1. alpha-quartz SiO2 in P3221, B on Si's site next to interstitial Li, in its lowest form at each charge: DD-r2SCAN (remark: not checked against measurements) defect relaxation volume for q = 0 -10.3 Å³, biaxial strain coefficient of the formation energy, (001) plane, tensile strain positive, charge state q = 0 28 meV/%, dE_f/dε for uniaxial stress ∥ [100] (ε > 0 in tension, q = 0, min. over orientations) 0 meV/%, maximum ∂E_form/∂ε over orientations, uniaxial tension along [100] with lateral relaxation, charge state 0 18 meV/%
2. a 6-layer stack of BN in Ab Bc Ab Ca Ab Bc stacking, sites lettered from the bottom, anions in capitals: rev-vdW-DF2 (remark: not checked against measurements) vertical distance between the adjacent surface atomic planes of layers 1 and 2, counted from the bottom 3.272 angstrom, vertical distance between the adjacent surface atomic planes of layers 2 and 3, counted from the bottom 3.261 angstrom, vertical distance between the adjacent surface atomic planes of layers 3 and 4, counted from the bottom 3.257 angstrom, vertical distance between the adjacent surface atomic planes of layers 4 and 5, counted from the bottom 3.258 angstrom, vertical distance between the adjacent surface atomic planes of layers 5 and 6, counted from the bottom 3.272 angstrom
3. wurtzite GaN in P63mc, Li_Ga-V_N pair, charge +1, atom: N with 3 Ga at 1.88 to 1.90 Å and 1 Li at 1.93 Å, 1.9 Å from the defect: r2SCAN meta-GGA net Bader charge on N in the ground state -1.66 e, shift in the QTAIM atomic charge of N from its value in the defect-free crystal -0.05 e
4. beta-Si3N4, Si_N-Ti_Si pair, lowest formation energy configuration for each q: HSE06 hybrid DFT (remark: the spin is unsure; the supercell may bias an open shell's anisotropy; its two charges lie on unlike sites or axes; not checked against measurements) Fermi level above EV at which the stable charge state changes between +2 and +1, for a hydrostatic volume change of -1.5% 2.166 eV, Fermi level above EV at which the stable charge state changes between +2 and +1, for a hydrostatic volume change of +1.5% 1.452 eV, thermodynamic transition level ε(+2/+1) relative to the valence band maximum under +2% biaxial strain in the (001) plane 0.886 eV, ε(+2/+1) − E_VBM for the lowest-energy orientation under [100] uniaxial stress at -1% strain 1.942 eV, ε(+2/+1) − E_VBM for the lowest-energy orientation under [100] uniaxial stress at +1% strain 1.604 eV